DFT results

compound, case, theory, remark, "Ga 1s binding energy shift in the initial-state approximation, relative to the Ga mean in the pristine film [eV]", "ΔE_B(Ga 1s, initial state) with respect to the same site in the defect-free cell [eV]"
a-In-Ga-O (cation ratio In:Ga = 1:5), "Ga atom (bonded to 4 O; 3.97 Å from the defect) at an O vacancy holding one H (charge -1; as H on metal; the missing O was bonded to 3 Ga; nearest metals Ga at 2.0 Å, Ga at 2.2 Å, Ga at 2.2 Å, Ga at 3.4 Å and In at 3.5 Å)", r²SCAN, "not checked against measurements; a learned potential made the glass; it may ionize in a larger cell; metals trap two of the electrons, and in HSE06 such forms are almost never as stable as charge +1; without the cell's charged background, about 0.2 eV higher per unit of positive charge; with the core hole its sign may differ", -0.25, -0.17
a-Ga-Zn-O (cation ratio Ga:Zn = 5:1), "Ga atom (bonded to 4 O; 3.88 Å from the defect) at an O vacancy holding one H (charge +1; as H on metal; the missing O was bonded to 2 Ga and 1 Zn; nearest metals Ga at 1.7 Å, Zn at 2.0 Å, Ga at 2.5 Å, Ga at 2.8 Å and Ga at 3.2 Å)", r²SCAN, "not checked against measurements; a learned potential made the glass; without the cell's charged background, about 0.2 eV higher per unit of positive charge; with the core hole its sign may differ", 0.42, 0.05
a-In-Ga-O (cation ratio In:Ga = 1:2), "Ga atom (bonded to 5 O; 3.83 Å from the defect) at interstitial H (charge +1; as a hydroxyl; nearest metals Ga at 2.5 Å, In at 2.6 Å, Ga at 2.7 Å, Ga at 2.8 Å and In at 3.2 Å)", r²SCAN, "not checked against measurements; a learned potential made the glass; without the cell's charged background, about 0.2 eV higher per unit of positive charge; with the core hole its sign may differ", 0.28, 0.09
a-Ga-Zn-O (cation ratio Ga:Zn = 1:1), "Ga atom (bonded to 4 O; 3.85 Å from the defect) (the lower in shift of 2 such) at an O vacancy holding two H (charge +2; as one H on metal and a hydroxyl; the missing O was bonded to 2 Ga and 1 Zn; nearest metals Zn at 1.7 Å, Ga at 1.8 Å, Ga at 3.0 Å, Ga at 3.1 Å and Ga at 3.6 Å)", r²SCAN, "not checked against measurements; a learned potential made the glass; includes a lasting rearrangement of the glass; without the cell's charged background, about 0.2 eV higher per unit of positive charge; with the core hole its sign may differ", -0.25, -0.02
amorphous In-Ga-Zn-O (In:Ga:Zn = 1:1:2), "Ga atom (bonded to 4 O; 3.65 Å from the defect) at an O vacancy holding one H (charge -1; as H on metal; the missing O was bonded to 1 In, 1 Ga and 2 Zn; nearest metals In at 1.6 Å, Ga at 1.6 Å, Zn at 2.5 Å, Ga at 2.9 Å and Zn at 2.9 Å)", r²SCAN, "not checked against measurements; a learned potential made the glass; metals trap two of the electrons, and in HSE06 such forms are almost never as stable as charge +1; without the cell's charged background, about 0.2 eV higher per unit of positive charge; with the core hole its sign may differ", -0.32, 0.15
a-In-Ga-O (cation ratio In:Ga = 1:1), "Ga atom (bonded to 4 O; 3.04 Å from the defect) at an O vacancy (charge +2; the missing O was bonded to 2 In and 1 Ga; nearest metals In at 2.1 Å, In at 2.7 Å, Ga at 3.0 Å, Ga at 3.0 Å and Ga at 3.2 Å)", r²SCAN, "not checked against measurements; a learned potential made the glass; includes a lasting rearrangement of the glass; without the cell's charged background, about 0.2 eV higher per unit of positive charge; with the core hole its sign may differ", 0.10, -0.01
amorphous In-Ga-Zn oxide (In:Ga:Zn = 2:1:3), "Ga atom (bonded to 4 O; 3.03 Å from the defect) at interstitial H (charge +1; as a hydroxyl; nearest metals Ga at 2.4 Å, Zn at 2.6 Å, Zn at 2.7 Å, In at 2.7 Å and Ga at 3.0 Å)", r²SCAN, "not checked against measurements; a learned potential made the glass; without the cell's charged background, about 0.2 eV higher per unit of positive charge; with the core hole its sign may differ", 0.28, 0.08
amorphous In-Ga-Zn-O (In:Ga:Zn = 1:4:1), "Ga atom (bonded to 4 O; 2.77 Å from the defect) at an O vacancy holding two H (charge +2; as one H on metal and a hydroxyl; the missing O was bonded to 1 In, 1 Ga and 1 Zn; nearest metals Ga at 2.1 Å, Zn at 2.2 Å, In at 2.7 Å, Ga at 2.8 Å and Zn at 3.1 Å)", r²SCAN, "not checked against measurements; a learned potential made the glass; without the cell's charged background, about 0.2 eV higher per unit of positive charge; with the core hole its sign may differ", 0.25, 0.35
amorphous Ga-Zn oxide (Ga:Zn = 1:2), "Ga atom (bonded to 4 O; 3.38 Å from the defect) at an O vacancy holding two H (charge +2; as one H on metal and a hydroxyl; the missing O was bonded to 1 Ga and 3 Zn; nearest metals Zn at 1.7 Å, Zn at 2.0 Å, Zn at 2.9 Å, Ga at 3.0 Å and Zn at 3.1 Å)", r²SCAN, "not checked against measurements; a learned potential made the glass; includes a lasting rearrangement of the glass; without the cell's charged background, about 0.2 eV higher per unit of positive charge; with the core hole its sign may differ", 0.01, -0.02
amorphous In-Ga-Zn-O (In:Ga:Zn = 2:3:1), "Ga atom (bonded to 4 O and 1 H; to 5 O without the defect; 1.85 Å from the defect) at interstitial H (charge -1; as H on metal; nearest metals In at 1.8 Å, Ga at 1.9 Å, In at 2.5 Å, Zn at 2.6 Å and In at 3.2 Å)", r²SCAN, "not checked against measurements; a learned potential made the glass; usually not the lowest form at this charge; without the cell's charged background, about 0.2 eV higher per unit of positive charge; with the core hole its sign may differ", -0.03, 0.16
amorphous In-Ga-Zn-O (In:Ga:Zn = 1:3:6), "Ga atom (bonded to 4 O; 3.94 Å from the defect) at an O vacancy (charge +2; the missing O was bonded to 2 Ga and 1 Zn; nearest metals Ga at 1.6 Å, Ga at 2.0 Å, Zn at 2.4 Å, Ga at 3.3 Å and Zn at 3.3 Å)", r²SCAN, "not checked against measurements; a learned potential made the glass; includes a lasting rearrangement of the glass; without the cell's charged background, about 0.2 eV higher per unit of positive charge; with the core hole its sign may differ", 0.70, 0.69
a-InGaZnO4 at a low density of 5.24 g/cm³, "Ga atom (bonded to 4 O; 3.44 Å from the defect) at interstitial H (charge -1; as a hydroxyl; nearest metals Zn at 2.6 Å, In at 2.7 Å, Ga at 3.4 Å, Ga at 3.5 Å and Zn at 3.6 Å)", r²SCAN, "not checked against measurements; a learned potential made the glass; metals trap two of the electrons, and in HSE06 such forms are almost never as stable as charge +1; includes a lasting rearrangement of the glass; without the cell's charged background, about 0.2 eV higher per unit of positive charge; with the core hole its sign may differ", 0.26, 0.16